Simulation summary

* amorphous indium zinc oxide with an atomic In:Zn ratio of 1:3, O atom (bonded to 1 In and 3 Zn; 3.69 Å from the defect) at interstitial H (charge +1; as a hydroxyl; nearest metals Zn at 2.5 Å, Zn at 2.5 Å, Zn at 2.6 Å, Zn at 2.6 Å and Zn at 2.6 Å): LAK on r²SCAN geometries (remark: such values missed their lab check; a learned potential made the glass; includes a lasting rearrangement of the glass) ¹⁷O quadrupolar coupling constant C_Q 2.21 MHz